Ti3Co3Ge2Si (P-6), +2% biaxial strain in the (0001) plane | DFT-LDA | near-Fermi-level density of states (DOS, window half-width ≈ 0.2 eV) 0.933 states/eV per atom